compound; case; theory; remark; energy required to break the bond at T = 0 K [eV]
gas-phase dissociation NiPr2 → NiPr + iPr; parent molecule: diisopropylaminyl radical; B2GP-PLYP-D3(BJ)//ωB97X-D3(BJ); not checked against measurements; 3.00
gas-phase dissociation TaF5(NMe3) → TaF4(NMe3) + F; -; r2SCAN-D4//ωB97X-D3(BJ); not checked against measurements; 6.35
Cl atom loss from gaseous C₂H₅Cl to form C₂H₅; parent molecule: chloroethane; ωB97M-V//ωB97X-D3(BJ); not checked against measurements; 3.61
gas-phase dissociation HfCpCl2 → HfCl2 + Cp; -; PBE0-D3(BJ)//ωB97X-D3(BJ); not checked against measurements; 4.69
gas-phase dissociation Mg(NMe2)2 → Mg(NMe2) + NMe2; -; B2GP-PLYP-D3(BJ)//ωB97X-D3(BJ); not checked against measurements; 2.84
gas-phase dissociation ZrCp(OH)2 → ZrCp(OH) + OH; -; ωB97M-V//ωB97X-D3(BJ); not checked against measurements; 5.51
gas-phase dissociation InMe2Et → InMeEt + CH3; -; r2SCAN-D4//ωB97X-D3(BJ); not checked against measurements; 2.39
gas-phase dissociation Mn(MeCp)(CO) → Mn(CO) + MeCp; -; ωB97M-V//ωB97X-D3(BJ); "not checked against measurements; a ligand is only loosely held, with no true bond"; 2.74